First-principles data

A15 V₃Ga, [110]–[001] shear strain: +3.6% / r2SCAN meta-GGA / DOS near E_F (about ±0.2 eV): 1.623 states/eV per atom / E_strain: 0.721 meV per atom / shear component of the stress tensor: 0.588 GPa